Relaxed structures from a DFT study of a neutral Pb atom on Si's site in clean Si(001)-2×1, strained by +3.0% in its plane

They can include metastable forms and reference structures, such as a clean host or a free molecule. Learned potentials proposed many of the starting structures, and made any amorphous part.

A slab (H32PbSi223), relaxed in r2SCAN+rVV10 with the first 64 atoms held:
256
Lattice="15.836 0 0 0 15.836 0 0 0 30" pbc="T T F"
H 1.154 1.98 6
H 2.805 1.98 6
H 5.113 1.98 6
H 6.764 1.98 6
H 9.072 1.98 6
H 10.723 1.98 6
H 13.031 1.98 6
H 14.682 1.98 6
H 1.154 5.939 6
H 2.805 5.939 6
H 5.113 5.939 6
H 6.764 5.939 6
H 9.072 5.939 6
H 10.723 5.939 6
H 13.031 5.939 6
H 14.682 5.939 6
H 1.154 9.898 6
H 2.805 9.898 6
H 5.113 9.898 6
H 6.764 9.898 6
H 9.072 9.898 6
H 10.723 9.898 6
H 13.031 9.898 6
H 14.682 9.898 6
H 1.154 13.857 6
H 2.805 13.857 6
H 5.113 13.857 6
H 6.764 13.857 6
H 9.072 13.857 6
H 10.723 13.857 6
H 13.031 13.857 6
H 14.682 13.857 6
Si 0 1.98 6.942
Si 3.959 1.98 6.942
Si 7.918 1.98 6.942
Si 11.877 1.98 6.942
Si 0 5.939 6.942
Si 3.959 5.939 6.942
Si 7.918 5.939 6.942
Si 11.877 5.939 6.942
Si 0 9.898 6.942
Si 3.959 9.898 6.942
Si 7.918 9.898 6.942
Si 11.877 9.898 6.942
Si 0 13.857 6.942
Si 3.959 13.857 6.942
Si 7.918 13.857 6.942
Si 11.877 13.857 6.942
Si 0 0 8.273
Si 3.959 0 8.273
Si 7.918 0 8.273
Si 11.877 0 8.273
Si 0 3.959 8.273
Si 3.959 3.959 8.273
Si 7.918 3.959 8.273
Si 11.877 3.959 8.273
Si 0 7.918 8.273
Si 3.959 7.918 8.273
Si 7.918 7.918 8.273
Si 11.877 7.918 8.273
Si 0 11.877 8.273
Si 3.959 11.877 8.273
Si 7.918 11.877 8.273
Si 11.877 11.877 8.273
Si 1.98 0 9.597
Si 5.939 0 9.605
Si 9.897 0 9.597
Si 13.856 0 9.605
Si 1.98 3.959 9.597
Si 5.939 3.959 9.604
Si 9.897 3.959 9.597
Si 13.856 3.959 9.605
Si 1.98 7.918 9.597
Si 5.939 7.918 9.604
Si 9.898 7.918 9.597
Si 13.856 7.918 9.605
Si 1.98 11.877 9.597
Si 5.939 11.877 9.605
Si 9.897 11.877 9.597
Si 13.856 11.877 9.605
Si 1.981 1.98 10.922
Si 5.939 1.98 10.935
Si 9.897 1.98 10.921
Si 13.856 1.979 10.936
Si 1.98 5.939 10.922
Si 5.939 5.938 10.936
Si 9.897 5.938 10.921
Si 13.856 5.938 10.936
Si 1.98 9.898 10.922
Si 5.939 9.897 10.935
Si 9.897 9.897 10.921
Si 13.856 9.897 10.936
Si 1.981 13.857 10.922
Si 5.939 13.856 10.936
Si 9.896 13.857 10.921
Si 13.854 13.856 10.935
Si 0.009 1.979 12.255
Si 3.952 1.98 12.257
Si 7.927 1.98 12.257
Si 11.867 1.98 12.257
Si 0.008 5.938 12.256
Si 3.952 5.938 12.257
Si 7.927 5.938 12.257
Si 11.867 5.939 12.257
Si 0.009 9.897 12.256
Si 3.952 9.898 12.257
Si 7.927 9.897 12.257
Si 11.867 9.898 12.257
Si 0.007 13.857 12.253
Si 3.953 13.856 12.258
Si 7.926 13.856 12.257
Si 11.866 13.857 12.257
Si 0.008 -0.001 13.582
Si 3.947 0.001 13.585
Si 7.926 0 13.586
Si 11.859 0.001 13.585
Si 0.015 3.959 13.583
Si 3.953 3.96 13.586
Si 7.934 3.959 13.586
Si 11.867 3.96 13.586
Si 0.008 7.917 13.585
Si 3.945 7.918 13.584
Si 7.926 7.917 13.587
Si 11.859 7.918 13.585
Si 0.015 11.878 13.581
Si 3.954 11.876 13.587
Si 7.934 11.876 13.585
Si 11.866 11.878 13.585
Si 5.937 0.002 14.89
Si 9.891 0.002 14.943
Si 13.85 0.002 14.882
Si 1.984 3.958 14.938
Si 5.945 3.96 14.889
Si 9.9 3.96 14.944
Si 13.861 3.96 14.884
Si 1.976 7.917 14.938
Si 5.934 7.917 14.888
Si 9.892 7.917 14.943
Si 13.85 7.918 14.884
Si 1.984 11.878 14.936
Si 5.947 11.876 14.891
Si 9.899 11.876 14.944
Si 13.861 11.879 14.881
Si 1.976 15.833 14.934
Si 5.942 1.982 16.208
Si 13.852 1.981 16.199
Si 5.939 5.939 16.206
Si 13.853 5.938 16.201
Si 5.942 9.894 16.208
Si 13.853 9.9 16.197
Si 5.944 13.857 16.206
Si 13.86 13.859 16.196
Si 1.975 1.974 16.272
Si 9.895 1.982 16.286
Si 1.979 5.937 16.278
Si 9.896 5.939 16.286
Si 1.976 9.898 16.274
Si 9.895 9.896 16.285
Si 1.988 13.856 16.277
Si 9.897 13.858 16.282
Si 3.994 1.968 17.56
Si 7.877 1.988 17.585
Si 11.918 1.985 17.572
Si 15.791 1.976 17.561
Si 3.999 5.933 17.569
Si 7.875 5.941 17.579
Si 11.918 5.939 17.573
Si 15.792 5.939 17.564
Si 3.995 9.901 17.562
Si 7.877 9.89 17.583
Si 11.92 9.899 17.568
Si 15.79 9.898 17.561
Si 4.008 13.852 17.575
Si 7.879 13.86 17.578
Si 11.922 13.86 17.562
Si 15.802 13.858 17.558
Si 7.891 0.006 18.91
Si 11.964 0.002 18.89
Si 3.974 3.942 18.886
Si 7.836 3.971 18.918
Si 11.902 3.963 18.908
Si 15.745 3.955 18.885
Si 4.026 7.923 18.884
Si 7.889 7.91 18.922
Si 11.957 7.92 18.897
Si 15.792 7.92 18.891
Si 3.998 11.871 18.904
Si 7.841 11.875 18.901
Si 11.918 11.884 18.889
Si 15.763 11.88 18.882
Si 4.048 15.833 18.9
Si 15.813 15.833 18.889
Si 9.942 0.021 20.1
Si 1.931 3.948 20.089
Si 9.865 4 20.129
Si 1.998 7.919 20.087
Si 9.943 7.923 20.119
Si 1.949 11.872 20.095
Si 9.876 11.891 20.09
Si 2.019 15.832 20.095
Si 5.881 3.936 20.343
Si 13.827 3.96 20.348
Si 5.944 7.929 20.343
Si 13.841 11.883 20.331
Si 13.897 15.83 20.335
Si 5.974 0.001 20.364
Si 13.881 7.914 20.353
Si 5.918 11.866 20.361
Si 1.98 1.974 21.39
Si 9.911 2.004 21.395
Si 1.91 5.934 21.364
Si 9.937 5.973 21.444
Si 1.983 9.893 21.388
Si 9.922 9.92 21.388
Si 1.986 13.852 21.386
Si 9.912 13.871 21.389
Si 13.871 1.97 21.707
Si 5.733 5.936 21.657
Si 13.842 5.931 21.744
Si 13.872 9.911 21.707
Si 5.946 13.849 21.737
Si 13.869 13.854 21.717
Si 5.953 1.976 21.76
Si 5.953 9.886 21.754
Si 3.825 1.879 22.928
Si 11.78 1.88 22.9
Si 8.091 1.998 22.944
Si 0.13 2.067 22.911
Si 0.102 5.838 22.915
Si 3.711 6.042 22.896
Si 3.826 9.791 22.924
Si 11.785 9.814 22.907
Si 0.131 9.997 22.909
Si 8.094 10.003 22.919
Si 8.058 13.72 22.925
Si 0.138 13.754 22.91
Si 3.83 13.947 22.918
Si 11.765 13.958 22.91
Si 11.763 6.038 22.968
Pb 7.862 5.735 23.264
Si 2.909 3.944 23.628
Si 0.988 7.918 23.628
Si 2.948 11.87 23.629
Si 10.896 11.881 23.627
Si 1.01 15.829 23.63
Si 8.965 15.763 23.603
Si 10.915 3.923 23.686
Si 9.034 8.018 23.786
Si 11.188 -0.001 24.281
Si 0.692 3.952 24.267
Si 3.207 7.916 24.284
Si 11.29 7.965 24.338
Si 0.726 11.874 24.267
Si 8.671 11.868 24.287
Si 3.231 15.828 24.271
Si 8.777 3.606 24.604

A slab (H32PbSi223), relaxed in r2SCAN+rVV10 with the first 64 atoms held:
256
Lattice="15.836 0 0 0 15.836 0 0 0 30" pbc="T T F"
H 1.154 1.98 6
H 2.805 1.98 6
H 5.113 1.98 6
H 6.764 1.98 6
H 9.072 1.98 6
H 10.723 1.98 6
H 13.031 1.98 6
H 14.682 1.98 6
H 1.154 5.939 6
H 2.805 5.939 6
H 5.113 5.939 6
H 6.764 5.939 6
H 9.072 5.939 6
H 10.723 5.939 6
H 13.031 5.939 6
H 14.682 5.939 6
H 1.154 9.898 6
H 2.805 9.898 6
H 5.113 9.898 6
H 6.764 9.898 6
H 9.072 9.898 6
H 10.723 9.898 6
H 13.031 9.898 6
H 14.682 9.898 6
H 1.154 13.857 6
H 2.805 13.857 6
H 5.113 13.857 6
H 6.764 13.857 6
H 9.072 13.857 6
H 10.723 13.857 6
H 13.031 13.857 6
H 14.682 13.857 6
Si 0 1.98 6.942
Si 3.959 1.98 6.942
Si 7.918 1.98 6.942
Si 11.877 1.98 6.942
Si 0 5.939 6.942
Si 3.959 5.939 6.942
Si 7.918 5.939 6.942
Si 11.877 5.939 6.942
Si 0 9.898 6.942
Si 3.959 9.898 6.942
Si 7.918 9.898 6.942
Si 11.877 9.898 6.942
Si 0 13.857 6.942
Si 3.959 13.857 6.942
Si 7.918 13.857 6.942
Si 11.877 13.857 6.942
Si 0 0 8.273
Si 3.959 0 8.273
Si 7.918 0 8.273
Si 11.877 0 8.273
Si 0 3.959 8.273
Si 3.959 3.959 8.273
Si 7.918 3.959 8.273
Si 11.877 3.959 8.273
Si 0 7.918 8.273
Si 3.959 7.918 8.273
Si 7.918 7.918 8.273
Si 11.877 7.918 8.273
Si 0 11.877 8.273
Si 3.959 11.877 8.273
Si 7.918 11.877 8.273
Si 11.877 11.877 8.273
Si 1.98 0 9.598
Si 5.939 0 9.604
Si 9.898 0 9.597
Si 13.856 0.001 9.604
Si 1.979 3.959 9.597
Si 5.939 3.959 9.604
Si 9.897 3.959 9.597
Si 13.856 3.959 9.605
Si 1.98 7.918 9.597
Si 5.939 7.918 9.604
Si 9.898 7.918 9.596
Si 13.856 7.918 9.604
Si 1.98 11.877 9.598
Si 5.939 11.877 9.604
Si 9.897 11.877 9.597
Si 13.856 11.877 9.605
Si 1.98 1.98 10.923
Si 5.94 1.98 10.935
Si 9.897 1.98 10.921
Si 13.856 1.98 10.936
Si 1.98 5.938 10.923
Si 5.94 5.938 10.935
Si 9.897 5.938 10.921
Si 13.856 5.938 10.936
Si 1.98 9.897 10.922
Si 5.94 9.897 10.935
Si 9.897 9.897 10.921
Si 13.855 9.897 10.935
Si 1.98 13.857 10.924
Si 5.94 13.857 10.935
Si 9.896 13.857 10.921
Si 13.854 13.857 10.935
Si 0.008 1.98 12.257
Si 3.953 1.981 12.257
Si 7.927 1.98 12.257
Si 11.867 1.981 12.257
Si 0.008 5.938 12.256
Si 3.953 5.938 12.256
Si 7.927 5.938 12.257
Si 11.867 5.938 12.257
Si 0.008 9.896 12.255
Si 3.953 9.896 12.256
Si 7.927 9.896 12.257
Si 11.867 9.897 12.256
Si 0.005 13.857 12.254
Si 3.954 13.858 12.257
Si 7.927 13.857 12.257
Si 11.865 13.857 12.257
Si 0.007 -0.001 13.583
Si 3.95 0.003 13.585
Si 7.928 0.001 13.586
Si 11.859 0.001 13.585
Si 0.013 3.96 13.586
Si 3.955 3.96 13.587
Si 7.935 3.959 13.586
Si 11.867 3.96 13.587
Si 0.007 7.917 13.585
Si 3.948 7.916 13.585
Si 7.928 7.917 13.587
Si 11.86 7.917 13.585
Si 0.01 11.877 13.581
Si 3.953 11.876 13.583
Si 7.933 11.876 13.583
Si 11.864 11.877 13.584
Si 5.94 0.003 14.891
Si 9.893 0.003 14.944
Si 13.849 0.002 14.884
Si 1.985 3.959 14.937
Si 5.948 3.96 14.891
Si 9.901 3.96 14.945
Si 13.859 3.961 14.889
Si 1.978 7.918 14.935
Si 5.938 7.915 14.89
Si 9.893 7.916 14.944
Si 13.849 7.917 14.886
Si 1.981 11.878 14.929
Si 5.945 11.874 14.885
Si 9.899 11.875 14.942
Si 13.855 11.875 14.884
Si 1.978 15.834 14.932
Si 5.949 1.984 16.212
Si 13.85 1.98 16.204
Si 5.947 5.937 16.212
Si 13.852 5.94 16.206
Si 5.94 9.896 16.204
Si 13.845 9.895 16.202
Si 5.942 13.854 16.201
Si 13.857 13.857 16.196
Si 1.977 1.976 16.27
Si 9.899 1.983 16.288
Si 1.98 5.939 16.276
Si 9.9 5.939 16.289
Si 1.973 9.901 16.267
Si 9.894 9.895 16.285
Si 1.986 13.854 16.271
Si 9.897 13.856 16.28
Si 3.997 1.971 17.557
Si 7.886 1.989 17.591
Si 11.917 1.987 17.581
Si 15.793 1.977 17.559
Si 4.002 5.939 17.567
Si 7.884 5.939 17.588
Si 11.918 5.939 17.582
Si 15.795 5.94 17.564
Si 3.991 9.908 17.554
Si 7.874 9.892 17.578
Si 11.91 9.889 17.58
Si 15.789 9.898 17.556
Si 4.006 13.849 17.566
Si 7.877 13.855 17.57
Si 11.92 13.859 17.564
Si 15.802 13.858 17.553
Si 11.958 -0.001 18.895
Si 3.979 3.948 18.883
Si 7.864 3.969 18.934
Si 11.908 3.967 18.917
Si 15.75 3.956 18.881
Si 4.018 7.934 18.874
Si 7.886 7.917 18.921
Si 11.934 7.912 18.922
Si 15.788 7.923 18.888
Si 3.999 11.873 18.903
Si 7.842 11.874 18.898
Si 11.916 11.88 18.891
Si 15.768 11.88 18.874
Si 4.042 15.83 18.886
Si 7.892 15.832 18.902
Si 15.81 15.832 18.885
Si 1.936 3.95 20.086
Si 1.993 7.923 20.082
Si 1.951 11.874 20.092
Si 9.874 11.88 20.09
Si 2.017 15.83 20.089
Si 9.933 15.82 20.108
Si 9.891 3.989 20.171
Si 9.914 7.91 20.16
Si 5.896 3.945 20.332
Si 13.839 3.961 20.349
Si 5.936 7.947 20.326
Si 13.849 11.883 20.32
Si 5.967 15.825 20.341
Si 13.897 15.83 20.334
Si 13.878 7.916 20.354
Si 5.921 11.871 20.362
Si 1.984 1.973 21.382
Si 9.975 1.967 21.4
Si 1.906 5.938 21.358
Si 1.986 9.895 21.385
Si 9.924 9.922 21.395
Si 9.913 13.845 21.394
Si 1.991 13.854 21.383
Si 9.933 5.952 21.511
Si 5.716 5.954 21.626
Si 5.926 1.969 21.717
Si 13.876 1.969 21.707
Si 13.842 5.937 21.741
Si 13.883 9.918 21.698
Si 13.88 13.848 21.705
Si 5.951 13.855 21.738
Si 5.957 9.893 21.758
Si 3.822 1.873 22.922
Si 8.059 1.899 22.877
Si 11.8 1.943 22.919
Si 0.135 2.067 22.902
Si 0.101 5.84 22.91
Si 3.707 6.051 22.882
Si 3.828 9.794 22.922
Si 11.802 9.832 22.906
Si 0.137 9.999 22.908
Si 8.092 10.078 22.944
Si 8.065 13.732 22.933
Si 0.143 13.755 22.907
Si 11.783 13.934 22.897
Si 3.834 13.951 22.917
Si 11.774 5.959 22.985
Pb 7.754 5.972 23.344
Si 2.918 3.949 23.61
Si 0.991 7.918 23.624
Si 2.954 11.874 23.627
Si 10.891 11.883 23.627
Si 9.044 15.742 23.573
Si 1.016 15.831 23.622
Si 9.173 3.798 23.654
Si 9.155 8.149 23.711
Si 11.247 -0.001 24.228
Si 11.378 3.915 24.189
Si 0.703 3.952 24.254
Si 3.213 7.918 24.283
Si 11.364 7.952 24.304
Si 0.732 11.876 24.265
Si 8.663 11.912 24.347
Si 3.237 15.828 24.279

A slab (H32PbSi223), relaxed in r2SCAN+rVV10 with the first 64 atoms held:
256
Lattice="15.836 0 0 0 15.836 0 0 0 30" pbc="T T F"
H 1.154 1.98 6
H 2.805 1.98 6
H 5.113 1.98 6
H 6.764 1.98 6
H 9.072 1.98 6
H 10.723 1.98 6
H 13.031 1.98 6
H 14.682 1.98 6
H 1.154 5.939 6
H 2.805 5.939 6
H 5.113 5.939 6
H 6.764 5.939 6
H 9.072 5.939 6
H 10.723 5.939 6
H 13.031 5.939 6
H 14.682 5.939 6
H 1.154 9.898 6
H 2.805 9.898 6
H 5.113 9.898 6
H 6.764 9.898 6
H 9.072 9.898 6
H 10.723 9.898 6
H 13.031 9.898 6
H 14.682 9.898 6
H 1.154 13.857 6
H 2.805 13.857 6
H 5.113 13.857 6
H 6.764 13.857 6
H 9.072 13.857 6
H 10.723 13.857 6
H 13.031 13.857 6
H 14.682 13.857 6
Si 0 1.98 6.942
Si 3.959 1.98 6.942
Si 7.918 1.98 6.942
Si 11.877 1.98 6.942
Si 0 5.939 6.942
Si 3.959 5.939 6.942
Si 7.918 5.939 6.942
Si 11.877 5.939 6.942
Si 0 9.898 6.942
Si 3.959 9.898 6.942
Si 7.918 9.898 6.942
Si 11.877 9.898 6.942
Si 0 13.857 6.942
Si 3.959 13.857 6.942
Si 7.918 13.857 6.942
Si 11.877 13.857 6.942
Si 0 0 8.273
Si 3.959 0 8.273
Si 7.918 0 8.273
Si 11.877 0 8.273
Si 0 3.959 8.273
Si 3.959 3.959 8.273
Si 7.918 3.959 8.273
Si 11.877 3.959 8.273
Si 0 7.918 8.273
Si 3.959 7.918 8.273
Si 7.918 7.918 8.273
Si 11.877 7.918 8.273
Si 0 11.877 8.273
Si 3.959 11.877 8.273
Si 7.918 11.877 8.273
Si 11.877 11.877 8.273
Si 1.98 0 9.597
Si 5.939 0 9.604
Si 9.898 0 9.597
Si 13.857 0.001 9.603
Si 1.979 3.959 9.597
Si 5.938 3.959 9.604
Si 9.897 3.959 9.597
Si 13.856 3.959 9.605
Si 1.98 7.918 9.597
Si 5.939 7.918 9.604
Si 9.898 7.918 9.597
Si 13.857 7.918 9.605
Si 1.979 11.877 9.597
Si 5.938 11.877 9.604
Si 9.897 11.877 9.597
Si 13.856 11.876 9.603
Si 1.98 1.98 10.922
Si 5.939 1.98 10.935
Si 9.897 1.98 10.922
Si 13.857 1.98 10.936
Si 1.98 5.939 10.922
Si 5.939 5.938 10.936
Si 9.897 5.938 10.922
Si 13.857 5.939 10.936
Si 1.98 9.897 10.923
Si 5.938 9.897 10.935
Si 9.897 9.897 10.922
Si 13.856 9.897 10.936
Si 1.979 13.857 10.922
Si 5.938 13.857 10.934
Si 9.898 13.857 10.922
Si 13.857 13.857 10.93
Si 0.009 1.98 12.258
Si 3.951 1.98 12.257
Si 7.926 1.979 12.257
Si 11.868 1.981 12.258
Si 0.008 5.938 12.257
Si 3.951 5.939 12.258
Si 7.926 5.938 12.257
Si 11.869 5.939 12.257
Si 0.009 9.896 12.258
Si 3.951 9.898 12.257
Si 7.926 9.897 12.257
Si 11.868 9.897 12.258
Si 0.005 13.856 12.252
Si 3.952 13.857 12.256
Si 7.925 13.856 12.256
Si 11.872 13.857 12.252
Si 3.945 0 13.584
Si 7.925 -0.001 13.585
Si 0.016 3.96 13.586
Si 3.952 3.96 13.587
Si 7.932 3.959 13.586
Si 11.868 3.961 13.587
Si 0.009 7.916 13.587
Si 3.945 7.918 13.586
Si 7.925 7.917 13.587
Si 11.861 7.917 13.586
Si 0.012 11.879 13.582
Si 3.952 11.878 13.585
Si 7.932 11.877 13.584
Si 11.872 11.88 13.582
Si 0.005 15.833 13.582
Si 11.865 15.834 13.582
Si 5.934 -0.001 14.89
Si 13.852 0.001 14.888
Si 1.985 3.959 14.942
Si 5.943 3.959 14.89
Si 9.9 3.96 14.942
Si 13.862 3.96 14.888
Si 1.977 7.917 14.942
Si 5.934 7.918 14.89
Si 9.892 7.918 14.942
Si 13.851 7.917 14.888
Si 1.981 11.881 14.933
Si 5.943 11.878 14.89
Si 9.904 11.883 14.932
Si 13.861 11.876 14.888
Si 1.973 15.83 14.932
Si 9.896 15.832 14.933
Si 5.938 1.979 16.207
Si 13.856 1.982 16.207
Si 5.939 5.938 16.207
Si 13.856 5.939 16.206
Si 5.939 9.898 16.207
Si 13.857 9.895 16.207
Si 5.939 13.857 16.21
Si 13.856 13.856 16.202
Si 1.973 1.97 16.269
Si 9.903 1.972 16.271
Si 1.984 5.938 16.286
Si 9.892 5.939 16.286
Si 1.974 9.905 16.271
Si 9.904 9.907 16.269
Si 1.984 13.856 16.279
Si 9.892 13.857 16.279
Si 3.986 1.966 17.558
Si 7.888 1.97 17.56
Si 11.915 1.982 17.571
Si 15.796 1.981 17.57
Si 4.007 5.936 17.581
Si 7.871 5.941 17.581
Si 11.916 5.937 17.571
Si 15.797 5.94 17.571
Si 3.989 9.907 17.56
Si 7.891 9.91 17.559
Si 11.916 9.896 17.57
Si 15.798 9.895 17.571
Si 4.002 13.855 17.58
Si 7.875 13.858 17.58
Si 11.913 13.857 17.563
Si 15.799 13.856 17.563
Si 4.04 0 18.907
Si 7.883 0.003 18.911
Si 3.974 3.936 18.888
Si 7.85 3.941 18.888
Si 11.901 3.962 18.905
Si 15.76 3.963 18.899
Si 4.027 7.936 18.887
Si 7.903 7.94 18.889
Si 11.953 7.914 18.899
Si 15.812 7.915 18.905
Si 3.994 11.874 18.91
Si 7.838 11.877 18.907
Si 11.906 11.88 18.891
Si 15.762 11.879 18.891
Si 11.95 15.834 18.89
Si 15.808 15.833 18.891
Si 2.009 -0.002 20.104
Si 9.929 0.009 20.106
Si 1.944 3.963 20.12
Si 9.862 3.971 20.122
Si 2.016 7.906 20.122
Si 9.933 7.913 20.121
Si 1.948 11.869 20.106
Si 9.868 11.878 20.104
Si 5.907 3.814 20.283
Si 13.827 3.96 20.345
Si 13.885 7.918 20.345
Si 5.97 8.062 20.282
Si 13.828 11.885 20.33
Si 13.884 15.827 20.329
Si 5.911 11.891 20.374
Si 5.966 15.823 20.375
Si 1.962 1.976 21.397
Si 9.903 1.986 21.404
Si 1.938 5.933 21.438
Si 9.941 5.943 21.44
Si 1.977 9.891 21.402
Si 9.915 9.901 21.397
Si 1.976 13.852 21.394
Si 9.901 13.86 21.394
Si 13.854 1.964 21.698
Si 13.856 5.939 21.73
Si 13.858 9.912 21.7
Si 5.938 13.857 21.745
Si 13.857 13.856 21.717
Si 5.938 1.948 21.764
Si 5.939 9.929 21.762
Pb 5.938 5.938 21.881
Si 3.792 1.917 22.934
Si 11.77 1.88 22.901
Si 0.099 2.06 22.905
Si 0.085 5.835 22.943
Si 11.794 6.043 22.948
Si 11.777 9.815 22.908
Si 0.11 9.998 22.899
Si 8.084 9.961 22.932
Si 0.124 13.75 22.911
Si 8.056 13.754 22.925
Si 3.821 13.96 22.925
Si 11.754 13.962 22.911
Si 8.074 2.084 22.953
Si 3.805 9.794 22.952
Si 8.27 5.803 23.136
Si 3.606 6.071 23.137
Si 2.934 11.882 23.629
Si 10.892 11.883 23.626
Si 0.986 15.829 23.627
Si 8.944 15.831 23.628
Si 2.82 3.949 23.736
Si 10.946 3.947 23.681
Si 0.935 7.931 23.676
Si 9.052 7.927 23.735
Si 3.203 0.012 24.256
Si 11.167 0.007 24.261
Si 0.586 3.925 24.305
Si 11.284 7.952 24.31
Si 0.711 11.87 24.262
Si 8.674 11.865 24.254
Si 8.756 3.876 24.425
Si 3.123 8.001 24.424
